DFT results

- Mg5Hg (P2/m), on the lattice of Mg5Zn: LAK density of states within about 0.4 eV of the Fermi energy 0.288 states/eV per atom
- MnO₆SnTi₂ (R3): WC net magnetic moment μ 0.5 μB per atom
- BiFeO₅Pb (C2/m): PBE+U net magnetic moment μ 0.0 μB per atom
- CdMgO₁₀Zn₈ (P3m1), -1% strain applied along the [1-100] axis: DFT-PBEsol unit-cell parameter a 3.245 Å, lattice parameter c 26.59 Å, crystallographic density D_x 5.573 g/cm3, average nearest-neighbour interatomic distance 1.980 Å, distance from oxygen to the closest atom in its first coordination shell 1.948 Å, longest O–neighbour distance in the first coordination sphere 2.211 Å
- Mo₂S₃Se, two-dimensional crystal, +1.6% in-plane biaxial strain: DFT (LDA) (remark: doubtful) electron affinity 4.3 eV
- C₂GeSn₃ (I-4m2): DFT-r2SCAN (remark: doubtful) density of states within about 0.2 eV of the Fermi energy 0.071 states/eV per atom
- Co₃Fe₂Pt₃ (Fmmm): DFT-PBEsol net magnetic moment μ 1.5 μB per atom
- MgFe2B2 (I4/mmm): DFT-PBE (remark: not the ground state) V/N 10 Å^3/atom
- Mg₄N₄Re (P-43m), (001) plane strained biaxially by +3%, remaining dimensions unchanged: DFT-PBEsol average nearest-neighbour interatomic distance 2.097 Å, distance from magnesium to the closest atom in its first coordination shell 2.159 Å, longest Mg–neighbour distance in the first coordination sphere 2.481 Å
- GaIn₃Se₄ (P3m1): PET-MAD-S 1.6+D3(BJ) (machine-learned potential) compression modulus 30 GPa
- Mo₃S₈W (P-6m2), (0001) in-plane biaxial strain of -2%: GFN1-xTB (tight binding) (remark: doubtful: it relaxed to a cell whose proportions differ from the given one's by over 8%) electron effective mass m* 1.21 m0
- Mg₄NdNi (Cmmm): DFT-PBE V/N 22 Å^3/atom